Simulation summary

Calculations on antipolar orthorhombic (Pbca) ZrO2 with Zn on 3.12% of the cation sites and W on 3.12% of the cation sites (stress-free, one quasi-random Zr30ZnWO64 cell) with r2SCAN (remark: not checked against measurements) yield a relative energy (polar Pca2_1 phase = 0) of -8.2 meV per formula unit.